Computed values

Formula  Symmetry  Method  Result
Ni2MnF6  P-31m  r2SCAN+U  3d orbital population per Ni atom (occupied states) 8.2; occupied Ni 3d band centre relative to the VBM -2.73 eV; 3d orbital population per Mn atom (occupied states) 5.1; occupied Mn 3d band centre relative to the VBM -1.49 eV; 2p orbital population per F atom (occupied states) 5.7; occupied F 2p band centre relative to the VBM -4.32 eV
Sr2Ag2NiO2Se2  I4/mmm  r²SCAN  O quadrupolar coupling magnitude 4.98 MHz; O NQR frequency ν_NQR (highest line) 1.47 MHz; EFG tensor eigenvalue V_zz for Se 16.8 ×10²¹ V/m²; Se-site field-gradient asymmetry parameter 0.00
SrPr2Sc2O7  I4/mmm  r²SCAN  EFG tensor eigenvalue V_zz for Sr 3.31 ×10²¹ V/m²; Sr-site field-gradient asymmetry parameter 0.00; Sr quadrupolar coupling magnitude 24.4 MHz; Sr NQR frequency ν_NQR (highest line) 4.07 MHz; EFG tensor eigenvalue V_zz for Sc 3.28 ×10²¹ V/m²; Sc-site field-gradient asymmetry parameter 0.00
Rb2UNpSe6  Fm-3m  r2SCAN+rVV10  5f orbital population per Np atom (occupied states) 4.0; occupied Np 5f band centre relative to the VBM -1.35 eV; 4p orbital population per Se atom (occupied states) 4.4; occupied Se 4p band centre relative to the VBM -2.24 eV